DFT results

3-µm-thick 2H-AlN drift layer doped to 1 × 10¹⁶ cm⁻³; GGA-PBEsol; excess energy over the binary phases 0.0 meV atom⁻¹
Al2SeS (P2/m), (001) surface; band alignment in G0W0 (on r²SCAN's bands); G₀W₀ ionisation potential (IP) 6.63 eV; EA (G0W0, most stable surface) 4.03 eV
TiPt$_{3}$ (#139), V$_{Ti}^{×}$ center; GGA-PBE; net magnetic moment of the vacancy supercell relative to the pristine supercell 0.00 Bohr magnetons
Zr$_{2}$Ga (#140), (112)-oriented surface; r²SCAN; electron work function 3.53 eV
Ru: the Ru(0001) surface with 3 N and 2 H added, structure d7dfcb; PBEsol; energy change from the start -1.29 eV
ZnBeO$_{2}$ (#33); r²SCAN; calculated density 4.89 g/cm³; energy relative to competing phases 27 meV atom⁻¹; cohesive energy 4.99 eV/atom
MoS2: monolayer MoS2 with 2 C and 1 O added, and 2 S removed, structure 44f22a; r²SCAN; energy change from the start -0.72 eV
lithium borocarbide (#194); r²SCAN; calculated VBM–CBM gap 1.09 eV
Be-ZIF (2-Cl, 4-N, 5-N); PBE-D3; stiffness under uniform strain 16.8 GPa; refractive index n 1.361; zero-frequency dielectric constant 2.08
TlScS$_{2}$ (#194); r²SCAN+rVV10; heat of formation -1.61 eV/atom
LiPbIO$_{6}$ (#149); HSE; calculated smallest direct gap 3.29 eV
La$_{2}$GeCl$_{2}$ (#166); r²SCAN+rVV10; V/N 30.6 Å3/atom
Ba$_{2}$PtAg (#31), (010)-oriented surface; r²SCAN; surface energy γ 0.52 J/m^2
Pb3ZnSnGe4O14 (P1); r²SCAN; calculated VBM–CBM gap 3.05 eV
RhCuAs$_{4}$ (#10); r²SCAN+rVV10; heat of formation -0.22 eV/atom
CaPtAl$_{4}$Si$_{2}$ (#164), (10$\bar{1}$1)-oriented surface; r²SCAN; surface energy γ 1.20 J/m^2
BaTiF6 (R-3m); DFT-LDA; net spin moment 0.00 Bohr magnetons per atom
half-Heusler MgPdSb, (111)-oriented surface; r²SCAN+rVV10; surface energy γ 1.08 J/m^2
WS$_{2}$ doped to 10^20.27 cm⁻³ with niobium and grown at 1100 °C with the anion chemical potential a fraction 0.8 of the way from the anion-poor to the anion-rich limit; HSE06 defect energies with mass action (remark: in holes, at the solubility limit); log₁₀(doping limit/cm⁻³) 20.66
Ti$_{2}$N$_{2}$Se (#164); PET-OMat, on slabs that it relaxed and DFT didn't; average surface energy of the equilibrium crystal shape from slabs relaxed only with a machine-learning potential 0.50 J/m^2; area fraction of the dominant facet family in the Wulff shape (slabs relaxed by MLIP only) 55 %; flatness of the Wulff polyhedron from surface slabs optimised solely by an ML potential 1.71; Wulff shape elongation (slabs relaxed with an MLIP only) 1; sphericity of the equilibrium crystal shape (MLIP-only slab relaxation) 0.82
L10 PtHg, (111)-oriented surface; GGA-PBE; electron work function 4.36 eV
MnP-type tungsten monophosphide; r²SCAN; B$_{0}$ 229 GPa
HfO(TeO$_{3}$) (#14); r²SCAN+D4; calculated density 8.03 g/cm³; energy relative to competing phases 43 meV atom⁻¹
Nd$_{2}$Rh$_{3}$CuGe$_{4}$ (#21); r²SCAN (remark: 4f moments left out); net spin moment 0.00 Bohr magnetons per atom